Calculated properties

With SevenNet-0 (machine-learned potential), we obtain for NScSnZr (P6̄m2) a bulk modulus of 135 GPa. Experimentally, unstrained CSi (cubic, F-43m) has a smallest direct gap of 6.0 eV (300 K). Calculations on 2H-CSi (under uniaxial strain of +2.4% in the [11̄00] direction) with GW (G0W0@HSE06) yield a calculated smallest direct gap of 5.253 eV. With DFT-HSE06, we obtain for GeHgNa₂SSe₃ (Cm) an electron effective mass of 0.18 electron masses. With DFT (LDA), we obtain for ordered Sc₀.₄In₀.₄Al₀.₂N (R3̄m) a calculated smallest direct gap of 1.827 eV. Calculations on O₂Sc₂Se (P3̄m1) with DFT-r2SCAN (remark: without LO-TO splitting) yield a highest zone-center phonon of 511 cm⁻¹. Calculations on AsBiGa₃P (Imm2) with PET-OMAD-S (machine-learned potential) yield a shear modulus (Hill average) of 28.09 GPa, a Young's modulus (Hill average) of 72.40 GPa, a Poisson's ratio (Hill average) of 0.289, a longitudinal speed of sound in a polycrystal of 3.990 km/s, a transverse speed of sound in a polycrystal of 2.175 km/s and an elastic Debye temperature of 248.9 K. With HSE12s, we obtain for ordered ZrAgAl₀.₅Ga₀.₅ (P6̄m2) a volume of 19 Å³ per atom. With r²SCAN+D4+SOC, we obtain for AlCuMg₂Se₄ (I4̄2m) an electron effective mass of 0.18 electron masses. With GLLB-SC, we obtain for Bi₂CaO₆Sn (R3) (at 6 gigapascals) a calculated smallest direct gap of 5.265 eV. Calculations on BiP₄Sb₃Se₄ (P1) with TASK yield an electron effective mass of 0.41 electron masses. Calculations on KLaO₆Sn₂ (Imm2) with DFT-PBEsol (remark: without LO-TO splitting) yield a highest zone-center phonon of 725 cm⁻¹. Calculations on NTi₂Zn MAX phase (under biaxial strain of -1% in the (0001) plane) with AM05 yield a density of states within about 0.2 eV of the Fermi level of 0.581 states/eV per atom, an energy relative to the unstrained cell of 2.628 meV/atom and a mean in-plane stress, positive in tension of -3.038 GPa. With DFT-r2SCAN, we obtain for Au₆In₃Nb₂Ta (Cmmm) a lowest optical phonon at the zone centre (negative if imaginary) of 59.38 cm⁻¹. With BEEF-vdW, we obtain for BaRh2GeP (I4mm) a formation energy of -0.9 eV per atom. Calculations on IrNaS₂ (R3̄m) with DFT-r2SCAN yield a calculated band gap of 1.3 eV. With DFT-PBEsol, we obtain for ordered In₀.₇₅Al₀.₂₅P₀.₇₅As₀.₂₅ (Pmm2) a formation energy of -0.3 eV per atom.